Relaxed structures from a DFT study of Ti on Pt's site at the coherent twin boundary on (111) in Pt (Fm-3m)

They can include metastable forms and reference structures, such as a clean host or a free molecule. Learned potentials proposed many of the starting structures, and made any amorphous part.

A guest at one site (Pt191Ti), relaxed in r2SCAN:
192
Lattice="8.3613 -4.8274 0 0 9.6548 0 0 0 36.4897" pbc="T T T"
Pt 5.574 -3.218 2.234
Pt 1.397 -0.804 2.249
Pt 4.177 -0.804 2.249
Pt 6.96 -0.8 2.227
Pt 0.002 1.612 2.249
Pt 5.572 1.612 2.249
Pt 1.393 4.019 2.249
Pt 4.182 4.019 2.249
Pt 6.976 4.027 2.227
Pt 0 6.437 2.234
Pt 2.787 6.427 2.227
Pt 2.787 1.609 2.271
Pt 2.787 -1.609 4.514
Pt 5.58 -1.611 4.512
Pt 6.972 0.8 4.512
Pt 0 3.218 4.514
Pt 5.574 3.218 4.514
Pt 8.356 3.217 4.512
Pt 1.395 5.638 4.512
Pt 4.179 5.638 4.512
Pt 6.964 5.628 4.512
Pt 1.394 0.805 4.552
Pt 4.181 0.805 4.552
Pt 2.787 3.218 4.552
Pt 4.186 -2.392 6.788
Pt 6.984 -2.429 6.788
Pt 2.787 0.028 6.849
Pt 5.599 -0.014 6.789
Pt 1.417 2.4 6.849
Pt 4.157 2.4 6.849
Pt 6.951 2.398 6.788
Pt 0.022 4.821 6.788
Pt 5.553 4.821 6.788
Pt 8.337 4.813 6.789
Pt 2.787 4.856 6.789
Pt 1.388 7.263 6.788
Pt 5.574 -3.218 9.085
Pt 1.405 -0.766 9.085
Pt 4.169 -0.766 9.085
Pt 6.981 -0.812 9.085
Pt 0.039 1.599 9.085
Ti 2.787 1.609 9.085
Pt 5.535 1.599 9.085
Pt 1.422 3.994 9.085
Pt 4.152 3.994 9.085
Pt 6.955 4.015 9.085
Pt 0 6.437 9.085
Pt 2.787 6.451 9.085
Pt 2.787 0.028 11.321
Pt 1.417 2.4 11.321
Pt 4.157 2.4 11.321
Pt 4.186 -2.392 11.383
Pt 6.984 -2.429 11.383
Pt 5.599 -0.014 11.381
Pt 6.951 2.398 11.383
Pt 0.022 4.821 11.383
Pt 5.553 4.821 11.383
Pt 8.337 4.813 11.381
Pt 2.787 4.856 11.381
Pt 1.388 7.263 11.383
Pt 1.394 0.805 13.619
Pt 4.181 0.805 13.619
Pt 2.787 3.218 13.619
Pt 2.787 -1.609 13.657
Pt 5.58 -1.611 13.659
Pt 6.972 0.8 13.659
Pt 0 3.218 13.657
Pt 5.574 3.218 13.657
Pt 8.356 3.217 13.659
Pt 1.395 5.638 13.659
Pt 4.179 5.638 13.659
Pt 6.964 5.628 13.659
Pt 5.574 -3.218 15.936
Pt 1.397 -0.804 15.921
Pt 4.177 -0.804 15.921
Pt 6.96 -0.8 15.943
Pt 0.002 1.612 15.921
Pt 2.787 1.609 15.899
Pt 5.572 1.612 15.921
Pt 1.393 4.019 15.921
Pt 4.182 4.019 15.921
Pt 6.976 4.027 15.943
Pt 0 6.437 15.936
Pt 2.787 6.427 15.943
Pt 4.181 -2.412 18.21
Pt 6.969 -2.415 18.21
Pt 0.002 0.001 18.205
Pt 2.787 0.002 18.194
Pt 5.572 0.001 18.205
Pt 1.395 2.413 18.194
Pt 4.179 2.413 18.194
Pt 6.967 2.413 18.21
Pt 0.001 4.827 18.21
Pt 2.787 4.825 18.205
Pt 5.573 4.827 18.21
Pt 1.393 7.242 18.21
Pt 2.787 -1.608 20.482
Pt 5.575 -1.609 20.485
Pt 1.393 0.804 20.473
Pt 4.181 0.804 20.473
Pt 6.968 0.804 20.485
Pt 0.001 3.217 20.482
Pt 2.787 3.219 20.473
Pt 5.573 3.217 20.482
Pt 8.36 3.218 20.485
Pt 1.394 5.633 20.485
Pt 4.18 5.633 20.485
Pt 6.967 5.631 20.485
Pt 2.787 1.609 22.747
Pt 5.574 -3.218 22.761
Pt 1.393 -0.803 22.755
Pt 4.181 -0.803 22.755
Pt 6.969 -0.805 22.759
Pt 0.001 1.608 22.755
Pt 5.573 1.608 22.755
Pt 1.395 4.022 22.755
Pt 4.179 4.022 22.755
Pt 6.966 4.022 22.759
Pt 0 6.437 22.761
Pt 2.787 6.438 22.759
Pt 4.181 -2.413 25.029
Pt 6.969 -2.414 25.029
Pt 0 0 25.028
Pt 2.787 0.001 25.026
Pt 5.574 0 25.028
Pt 1.395 2.413 25.026
Pt 4.18 2.413 25.026
Pt 6.967 2.413 25.029
Pt 0.001 4.827 25.029
Pt 2.787 4.827 25.028
Pt 5.573 4.827 25.029
Pt 1.393 7.242 25.029
Pt 6.968 -4.022 27.33
Pt 2.787 -1.61 27.33
Pt 5.574 -1.609 27.33
Pt 1.394 0.805 27.33
Pt 4.181 0.805 27.33
Pt 6.967 0.805 27.33
Pt -0.001 3.219 27.33
Pt 2.787 3.218 27.33
Pt 5.575 3.219 27.33
Pt 1.393 5.631 27.33
Pt 4.181 5.631 27.33
Pt 0.001 8.046 27.33
Pt 4.181 -2.413 29.631
Pt 6.969 -2.414 29.631
Pt 0 0 29.632
Pt 2.787 0.001 29.635
Pt 5.574 0 29.632
Pt 1.395 2.413 29.635
Pt 4.18 2.413 29.635
Pt 6.967 2.413 29.631
Pt 0.001 4.827 29.631
Pt 2.787 4.827 29.632
Pt 5.573 4.827 29.631
Pt 1.393 7.242 29.631
Pt 5.574 -3.218 31.899
Pt 1.393 -0.803 31.905
Pt 4.181 -0.803 31.905
Pt 6.969 -0.805 31.901
Pt 0.001 1.608 31.905
Pt 2.787 1.609 31.913
Pt 5.573 1.608 31.905
Pt 1.395 4.022 31.905
Pt 4.179 4.022 31.905
Pt 6.966 4.022 31.901
Pt 0 6.437 31.899
Pt 2.787 6.438 31.901
Pt 2.787 -1.608 34.179
Pt 5.575 -1.609 34.175
Pt 1.393 0.804 34.187
Pt 4.181 0.804 34.187
Pt 6.968 0.804 34.175
Pt 0.001 3.217 34.179
Pt 2.787 3.219 34.187
Pt 5.573 3.217 34.179
Pt 8.36 3.218 34.175
Pt 1.394 5.633 34.175
Pt 4.18 5.633 34.175
Pt 6.967 5.631 34.175
Pt 4.181 -2.412 36.45
Pt 6.969 -2.415 36.45
Pt 0.002 0.001 36.455
Pt 2.787 0.002 36.467
Pt 5.572 0.001 36.455
Pt 1.395 2.413 36.467
Pt 4.179 2.413 36.467
Pt 6.967 2.413 36.45
Pt 0.001 4.827 36.45
Pt 2.787 4.825 36.455
Pt 5.573 4.827 36.45
Pt 1.393 7.242 36.45

A guest at one site (Pt191Ti), relaxed in r2SCAN:
192
Lattice="8.3613 -4.8274 0 0 9.6548 0 0 0 36.4897" pbc="T T T"
Pt 5.572 -3.217 2.24
Pt 4.185 -0.808 2.238
Pt 6.969 -0.799 2.238
Pt 2.789 1.61 2.24
Pt 5.569 1.607 2.238
Pt 1.393 4.029 2.238
Pt 4.176 4.019 2.238
Pt 0 6.434 2.24
Pt 2.793 6.434 2.238
Pt 1.394 -0.805 2.275
Pt 0 1.61 2.275
Pt 6.967 4.022 2.275
Pt 2.812 -1.624 4.516
Pt 5.601 -1.619 4.52
Pt 4.159 0.786 4.52
Pt 6.963 0.833 4.52
Pt 0 3.247 4.516
Pt 2.76 3.208 4.52
Pt 5.549 3.204 4.516
Pt 4.203 5.614 4.52
Pt 1.398 5.66 4.52
Pt 6.995 -4.039 4.57
Pt 1.366 0.789 4.57
Pt 0 8.077 4.57
Pt 4.188 -2.418 6.779
Pt 6.993 -2.45 6.788
Ti 0 0 6.823
Pt 2.743 -0.004 6.788
Pt 5.574 0 6.771
Pt 1.368 2.378 6.788
Pt 4.173 2.409 6.779
Pt 6.986 2.454 6.788
Pt 0 4.836 6.779
Pt 2.787 4.827 6.771
Pt 5.618 4.824 6.788
Pt 1.375 7.281 6.788
Pt 1.388 -0.801 9.049
Pt 0 1.603 9.049
Pt 6.973 4.026 9.049
Pt 5.556 -3.208 9.087
Pt 4.172 -0.792 9.069
Pt 6.961 -0.818 9.069
Pt 2.805 1.62 9.087
Pt 5.59 1.61 9.069
Pt 1.401 4.009 9.069
Pt 4.189 4.036 9.069
Pt 0 6.416 9.087
Pt 2.772 6.437 9.069
Pt 4.173 -2.409 11.378
Pt 6.965 -2.418 11.38
Pt 0 0 11.369
Pt 2.785 0.004 11.38
Pt 5.574 0 11.377
Pt 1.396 2.409 11.38
Pt 4.188 2.418 11.378
Pt 6.973 2.414 11.38
Pt 0 4.819 11.378
Pt 2.787 4.827 11.377
Pt 5.577 4.832 11.38
Pt 1.389 7.241 11.38
Pt 6.966 -4.022 13.65
Pt 2.785 -1.608 13.649
Pt 1.395 0.805 13.65
Pt 0 3.216 13.649
Pt 5.576 3.219 13.649
Pt 0 8.044 13.65
Pt 5.57 -1.608 13.657
Pt 4.184 0.808 13.657
Pt 6.969 0.8 13.657
Pt 2.791 3.22 13.657
Pt 1.393 5.627 13.657
Pt 4.177 5.635 13.657
Pt 5.574 -3.218 15.93
Pt 1.393 -0.804 15.924
Pt 4.179 -0.804 15.93
Pt 6.968 -0.806 15.93
Pt 0 1.609 15.924
Pt 2.788 1.61 15.93
Pt 5.575 1.61 15.93
Pt 1.393 4.021 15.93
Pt 4.182 4.023 15.93
Pt 6.968 4.023 15.924
Pt 0 6.436 15.93
Pt 2.786 6.438 15.93
Pt 4.181 -2.414 18.207
Pt 6.968 -2.414 18.204
Pt 0 0 18.202
Pt 2.787 0 18.204
Pt 5.574 0 18.207
Pt 1.393 2.414 18.204
Pt 4.18 2.413 18.207
Pt 6.967 2.414 18.204
Pt 0 4.828 18.207
Pt 2.787 4.827 18.207
Pt 5.574 4.827 18.204
Pt 1.394 7.241 18.204
Pt 6.968 -4.023 20.48
Pt 2.787 -1.609 20.481
Pt 5.575 -1.609 20.483
Pt 1.393 0.804 20.48
Pt 4.18 0.804 20.483
Pt 6.968 0.805 20.483
Pt 0 3.218 20.481
Pt 2.787 3.218 20.483
Pt 5.574 3.218 20.481
Pt 1.394 5.633 20.483
Pt 4.181 5.632 20.483
Pt 0 8.046 20.48
Pt 5.575 -3.219 22.756
Pt 1.393 -0.804 22.756
Pt 4.18 -0.805 22.757
Pt 6.968 -0.805 22.757
Pt 0 1.609 22.756
Pt 2.787 1.609 22.756
Pt 5.574 1.609 22.757
Pt 1.393 4.023 22.757
Pt 4.181 4.023 22.757
Pt 6.968 4.023 22.756
Pt 0 6.437 22.756
Pt 2.787 6.437 22.757
Pt 4.18 -2.414 25.028
Pt 6.968 -2.414 25.029
Pt 0 0 25.03
Pt 2.786 0 25.029
Pt 5.574 0 25.028
Pt 1.393 2.413 25.029
Pt 4.181 2.414 25.028
Pt 6.968 2.414 25.029
Pt 0 4.827 25.028
Pt 2.787 4.827 25.028
Pt 5.575 4.827 25.029
Pt 1.393 7.242 25.029
Pt 6.968 -4.023 27.334
Pt 2.787 -1.609 27.331
Pt 5.574 -1.609 27.329
Pt 1.394 0.805 27.334
Pt 4.181 0.804 27.329
Pt 6.968 0.804 27.329
Pt 0 3.218 27.331
Pt 2.787 3.218 27.329
Pt 5.574 3.218 27.331
Pt 1.394 5.632 27.329
Pt 4.18 5.632 27.329
Pt 0 8.045 27.334
Pt 4.182 -2.415 29.63
Pt 6.969 -2.414 29.634
Pt 0 0 29.64
Pt 2.786 -0.001 29.634
Pt 5.574 0 29.629
Pt 1.392 2.413 29.634
Pt 4.179 2.413 29.63
Pt 6.967 2.415 29.634
Pt 0 4.829 29.63
Pt 2.787 4.827 29.629
Pt 5.575 4.826 29.634
Pt 1.394 7.242 29.634
Pt 5.575 -3.219 31.904
Pt 1.394 -0.805 31.912
Pt 4.181 -0.805 31.901
Pt 6.968 -0.804 31.901
Pt 0 1.61 31.912
Pt 2.786 1.609 31.904
Pt 5.574 1.609 31.901
Pt 1.393 4.023 31.901
Pt 4.18 4.022 31.901
Pt 6.967 4.023 31.912
Pt 0 6.438 31.904
Pt 2.788 6.436 31.901
Pt 6.969 -4.024 34.188
Pt 2.786 -1.608 34.179
Pt 5.576 -1.609 34.175
Pt 1.392 0.804 34.188
Pt 4.18 0.803 34.175
Pt 6.967 0.806 34.175
Pt 0 3.217 34.179
Pt 2.786 3.218 34.175
Pt 5.576 3.219 34.179
Pt 1.394 5.633 34.175
Pt 4.182 5.631 34.175
Pt 0 8.047 34.188
Pt 4.173 -2.409 36.442
Pt 4.188 2.418 36.442
Pt 0 4.819 36.442
Pt 6.967 -2.417 36.462
Pt 0 0 36.483
Pt 2.784 0.003 36.462
Pt 5.574 0 36.45
Pt 1.394 2.41 36.462
Pt 6.971 2.415 36.462
Pt 2.787 4.827 36.45
Pt 5.577 4.83 36.462
Pt 1.39 7.242 36.462

A guest at one site (Pt191Ti), relaxed in r2SCAN:
192
Lattice="8.3613 -4.8274 0 0 9.6548 0 0 0 36.4897" pbc="T T T"
Pt 4.205 -0.819 2.24
Pt 6.991 -0.813 2.247
Pt 5.555 1.593 2.247
Pt 8.356 1.634 2.247
Pt 4.157 4.015 2.247
Pt 6.943 4.009 2.24
Pt 1.394 4.051 2.24
Pt 5.593 6.42 2.247
Pt 2.792 6.461 2.247
Pt 1.394 -0.776 2.287
Pt 0.025 1.595 2.287
Pt 2.762 1.595 2.287
Pt 7.011 -4.023 4.514
Pt 2.766 -1.571 4.514
Pt 5.575 -1.609 4.513
Ti 1.394 0.805 4.523
Pt 4.137 0.804 4.514
Pt 6.968 0.805 4.513
Pt 0.022 3.181 4.514
Pt 2.765 3.181 4.514
Pt 5.574 3.218 4.513
Pt 1.394 5.632 4.513
Pt 4.181 5.632 4.513
Pt 0.021 8.084 4.514
Pt 0.024 0.014 6.741
Pt 2.763 0.014 6.741
Pt 1.394 2.386 6.741
Pt 6.944 -2.4 6.783
Pt 5.556 0.016 6.775
Pt 8.356 -0.023 6.775
Pt 4.204 2.427 6.783
Pt 6.991 2.421 6.775
Pt 2.792 4.804 6.775
Pt 5.592 4.843 6.775
Pt 1.394 7.214 6.783
Pt 4.158 7.249 6.775
Pt 1.394 -0.803 9.054
Pt 4.204 -0.818 9.088
Pt 6.978 -0.804 9.086
Pt 0.002 1.608 9.054
Pt 2.785 1.608 9.054
Pt 5.569 1.6 9.086
Pt 8.356 1.618 9.086
Pt 1.394 4.05 9.088
Pt 4.171 4.023 9.086
Pt 6.944 4.009 9.088
Pt 2.792 6.445 9.086
Pt 5.579 6.428 9.086
Pt 4.183 -2.415 11.392
Pt 6.973 -2.417 11.38
Pt 0 0 11.367
Pt 2.787 0 11.367
Pt 5.577 -0.001 11.392
Pt 1.394 2.413 11.367
Pt 4.175 2.411 11.38
Pt 6.966 2.412 11.392
Pt 0 4.83 11.392
Pt 2.787 4.83 11.392
Pt 5.572 4.826 11.392
Pt 1.394 7.247 11.38
Pt 1.394 0.805 13.642
Pt 6.97 -4.024 13.653
Pt 2.787 -1.607 13.653
Pt 5.577 -1.611 13.66
Pt 4.179 0.803 13.653
Pt 6.968 0.805 13.662
Pt 0.002 3.217 13.653
Pt 2.785 3.217 13.653
Pt 5.572 3.217 13.66
Pt 1.394 5.635 13.66
Pt 4.181 5.632 13.662
Pt 0 8.048 13.653
Pt 5.575 -3.218 15.932
Pt 1.394 -0.804 15.925
Pt 4.18 -0.804 15.93
Pt 6.968 -0.805 15.932
Pt 0.001 1.609 15.925
Pt 2.786 1.609 15.925
Pt 5.574 1.609 15.932
Pt 1.394 4.022 15.93
Pt 4.18 4.022 15.932
Pt 6.969 4.023 15.93
Pt 0 6.437 15.932
Pt 2.787 6.437 15.932
Pt 4.181 -2.414 18.207
Pt 6.969 -2.414 18.206
Pt 0 0 18.204
Pt 2.787 0 18.204
Pt 5.574 0 18.207
Pt 1.394 2.413 18.204
Pt 4.18 2.413 18.206
Pt 6.968 2.414 18.207
Pt 0 4.827 18.207
Pt 2.787 4.827 18.207
Pt 5.574 4.827 18.207
Pt 1.394 7.242 18.206
Pt 6.968 -4.023 20.483
Pt 2.787 -1.609 20.483
Pt 5.575 -1.609 20.483
Pt 1.394 0.805 20.482
Pt 4.18 0.804 20.483
Pt 6.968 0.805 20.483
Pt 0 3.218 20.483
Pt 2.787 3.218 20.483
Pt 5.574 3.218 20.483
Pt 1.394 5.632 20.483
Pt 4.181 5.632 20.483
Pt 0 8.046 20.483
Pt 5.575 -3.218 22.757
Pt 1.394 -0.804 22.758
Pt 4.181 -0.805 22.758
Pt 6.968 -0.805 22.757
Pt 0 1.609 22.758
Pt 2.787 1.609 22.758
Pt 5.574 1.609 22.757
Pt 1.394 4.023 22.758
Pt 4.18 4.023 22.757
Pt 6.968 4.023 22.758
Pt 0 6.437 22.757
Pt 2.787 6.437 22.757
Pt 4.18 -2.413 25.028
Pt 6.968 -2.414 25.029
Pt 0.001 0 25.031
Pt 2.786 0 25.031
Pt 5.574 0 25.028
Pt 1.394 2.413 25.031
Pt 4.18 2.413 25.029
Pt 6.968 2.414 25.028
Pt 0 4.827 25.028
Pt 2.787 4.827 25.028
Pt 5.575 4.827 25.028
Pt 1.394 7.242 25.029
Pt 6.968 -4.023 27.332
Pt 2.787 -1.609 27.332
Pt 5.575 -1.609 27.329
Pt 1.394 0.805 27.338
Pt 4.18 0.804 27.332
Pt 6.968 0.805 27.327
Pt 0.001 3.218 27.332
Pt 2.787 3.218 27.332
Pt 5.574 3.218 27.329
Pt 1.394 5.633 27.329
Pt 4.181 5.632 27.327
Pt 0 8.046 27.332
Pt 4.181 -2.414 29.63
Pt 6.968 -2.414 29.632
Pt 0 0 29.639
Pt 2.787 0 29.639
Pt 5.575 0 29.63
Pt 1.394 2.414 29.639
Pt 4.18 2.413 29.632
Pt 6.967 2.414 29.63
Pt 0 4.828 29.63
Pt 2.787 4.828 29.63
Pt 5.574 4.827 29.63
Pt 1.394 7.242 29.632
Pt 5.575 -3.219 31.9
Pt 1.394 -0.803 31.913
Pt 4.179 -0.803 31.904
Pt 6.969 -0.805 31.9
Pt 0.001 1.608 31.913
Pt 2.786 1.608 31.913
Pt 5.574 1.608 31.9
Pt 1.394 4.021 31.904
Pt 4.18 4.023 31.9
Pt 6.97 4.024 31.904
Pt 0 6.438 31.9
Pt 2.788 6.438 31.9
Pt 6.97 -4.02 34.185
Pt 5.567 -1.605 34.166
Pt 8.36 -1.613 34.185
Pt 1.394 0.805 34.203
Pt 4.178 0.807 34.185
Pt 6.968 0.805 34.174
Pt 2.788 3.215 34.185
Pt 5.582 3.223 34.166
Pt 1.394 5.623 34.166
Pt 4.181 5.632 34.174
Pt 0.003 8.047 34.185
Pt 2.784 8.047 34.185
Pt 4.186 -2.416 36.452
Pt 6.964 -2.412 36.451
Pt 2.788 -0.001 36.484
Pt 5.579 -0.003 36.452
Pt 1.394 2.415 36.484
Pt 4.184 2.416 36.451
Pt 6.963 2.411 36.452
Pt 0 4.833 36.452
Pt 2.787 4.833 36.452
Pt 5.57 4.824 36.452
Pt 8.36 4.827 36.484
Pt 1.394 7.237 36.451

A guest at one site (Pt191Ti), relaxed in r2SCAN:
192
Lattice="8.3613 -4.8274 0 0 9.6548 0 0 0 36.4897" pbc="T T T"
Pt 2.787 0.028 0.009
Pt 1.418 2.4 0.009
Pt 4.156 2.4 0.009
Pt 5.574 -3.218 2.24
Pt 1.415 -0.768 2.238
Pt 4.159 -0.768 2.238
Pt 6.967 -0.804 2.239
Pt 0.043 1.61 2.238
Ti 2.787 1.609 2.237
Pt 5.532 1.61 2.238
Pt 1.414 3.986 2.238
Pt 4.16 3.986 2.238
Pt 6.969 4.023 2.239
Pt 0 6.437 2.24
Pt 2.787 6.436 2.239
Pt 6.988 -4.005 4.505
Pt 5.549 -1.601 4.505
Pt 8.336 -1.595 4.512
Pt 1.419 0.819 4.464
Pt 4.155 0.819 4.464
Pt 6.948 0.822 4.505
Pt 2.787 3.188 4.464
Pt 5.599 3.233 4.512
Pt 1.389 5.606 4.505
Pt 4.186 5.606 4.505
Pt 2.787 8.017 4.512
Pt 0.025 8.054 4.505
Pt 6.962 -2.409 6.785
Pt -0.001 0 6.785
Pt 2.787 -0.003 6.754
Pt 5.575 0 6.785
Pt 8.354 0.003 6.785
Pt 1.391 2.415 6.754
Pt 4.183 2.415 6.754
Pt 6.974 2.419 6.785
Pt 2.787 4.828 6.785
Pt 5.582 4.83 6.785
Pt 1.395 7.233 6.785
Pt 4.179 7.233 6.785
Pt 5.574 -3.218 9.088
Pt 1.387 -0.799 9.078
Pt 4.187 -0.799 9.078
Pt 6.985 -0.814 9.098
Pt 0.002 1.601 9.078
Pt 2.787 1.609 9.057
Pt 5.572 1.601 9.078
Pt 1.402 4.025 9.078
Pt 4.173 4.025 9.078
Pt 6.951 4.013 9.098
Pt 0 6.437 9.088
Pt 2.787 6.456 9.098
Pt 4.182 -2.41 11.389
Pt 6.97 -2.417 11.389
Pt 2.787 0.002 11.375
Pt 5.576 -0.001 11.386
Pt 1.395 2.413 11.375
Pt 4.179 2.413 11.375
Pt 6.965 2.41 11.389
Pt 0.004 4.827 11.389
Pt 2.787 4.829 11.386
Pt 5.57 4.827 11.389
Pt 8.36 4.827 11.386
Pt 1.392 7.245 11.389
Pt 6.968 -4.023 13.658
Pt 2.787 -1.608 13.657
Pt 5.574 -1.609 13.658
Pt 1.395 0.805 13.652
Pt 4.18 0.805 13.652
Pt 6.967 0.805 13.658
Pt 0.001 3.218 13.657
Pt 2.787 3.217 13.652
Pt 5.573 3.218 13.657
Pt 1.394 5.631 13.658
Pt 4.181 5.631 13.658
Pt 0.001 8.046 13.658
Pt 5.574 -3.218 15.932
Pt 1.394 -0.804 15.931
Pt 4.18 -0.804 15.931
Pt 6.968 -0.804 15.931
Pt 0.001 1.609 15.931
Pt 2.787 1.609 15.928
Pt 5.573 1.609 15.931
Pt 1.394 4.022 15.931
Pt 4.18 4.022 15.931
Pt 6.968 4.023 15.931
Pt 0 6.437 15.932
Pt 2.787 6.436 15.931
Pt 4.181 -2.414 18.208
Pt 6.968 -2.414 18.208
Pt 0 0 18.207
Pt 2.787 0 18.207
Pt 5.574 0 18.207
Pt 1.394 2.414 18.207
Pt 4.18 2.414 18.207
Pt 6.968 2.414 18.208
Pt 0 4.827 18.208
Pt 2.787 4.827 18.207
Pt 5.574 4.827 18.208
Pt 1.394 7.241 18.208
Pt 6.968 -4.023 20.483
Pt 2.787 -1.608 20.484
Pt 5.574 -1.609 20.483
Pt 1.394 0.805 20.484
Pt 4.18 0.805 20.484
Pt 6.968 0.804 20.483
Pt 0.001 3.218 20.484
Pt 2.787 3.218 20.484
Pt 5.574 3.218 20.484
Pt 1.394 5.632 20.483
Pt 4.18 5.632 20.483
Pt 0 8.046 20.483
Pt 5.574 -3.218 22.757
Pt 1.394 -0.804 22.759
Pt 4.18 -0.804 22.759
Pt 6.967 -0.804 22.758
Pt 0.001 1.609 22.759
Pt 2.787 1.609 22.761
Pt 5.574 1.609 22.759
Pt 1.394 4.022 22.759
Pt 4.18 4.022 22.759
Pt 6.968 4.023 22.758
Pt 0 6.437 22.757
Pt 2.787 6.436 22.758
Pt 4.18 -2.414 25.028
Pt 6.968 -2.413 25.028
Pt 0.002 0.001 25.03
Pt 2.787 0.001 25.034
Pt 5.572 0.001 25.03
Pt 1.394 2.413 25.034
Pt 4.18 2.413 25.034
Pt 6.968 2.414 25.028
Pt 0 4.827 25.028
Pt 2.787 4.825 25.03
Pt 5.575 4.827 25.028
Pt 1.394 7.241 25.028
Pt 6.967 -4.023 27.328
Pt 2.787 -1.609 27.33
Pt 5.574 -1.609 27.328
Pt 1.393 0.804 27.339
Pt 4.181 0.804 27.339
Pt 6.968 0.805 27.328
Pt 0 3.218 27.33
Pt 2.787 3.219 27.339
Pt 5.574 3.218 27.33
Pt 1.393 5.632 27.328
Pt 4.181 5.632 27.328
Pt 0 8.045 27.328
Pt 4.181 -2.412 29.629
Pt 6.969 -2.415 29.629
Pt 0.002 0.001 29.633
Pt 2.787 0.001 29.641
Pt 5.572 0.001 29.633
Pt 1.395 2.413 29.641
Pt 4.18 2.413 29.641
Pt 6.967 2.412 29.629
Pt 0.002 4.827 29.629
Pt 2.787 4.825 29.633
Pt 5.573 4.827 29.629
Pt 1.393 7.243 29.629
Pt 5.574 -3.218 31.9
Pt 1.397 -0.804 31.91
Pt 4.177 -0.804 31.91
Pt 6.96 -0.8 31.891
Pt 0.003 1.612 31.91
Pt 2.787 1.609 31.928
Pt 5.572 1.612 31.91
Pt 1.393 4.019 31.91
Pt 4.182 4.019 31.91
Pt 6.975 4.027 31.891
Pt 0 6.437 31.9
Pt 2.787 6.428 31.891
Pt 5.579 -1.612 34.176
Pt 8.358 -1.607 34.175
Pt 1.392 0.804 34.207
Pt 4.182 0.804 34.207
Pt 6.973 0.801 34.176
Pt 2.787 3.22 34.207
Pt 5.578 3.22 34.175
Pt 8.356 3.216 34.176
Pt 1.394 5.638 34.176
Pt 4.18 5.638 34.176
Pt 6.963 5.629 34.176
Pt 2.787 8.041 34.175
Pt 4.186 -2.39 36.461
Pt 6.986 -2.43 36.461
Pt 5.599 -0.014 36.454
Pt 6.949 2.397 36.461
Pt 0.023 4.82 36.461
Pt 5.551 4.82 36.461
Pt 8.337 4.813 36.454
Pt 2.787 4.855 36.454
Pt 1.389 7.265 36.461
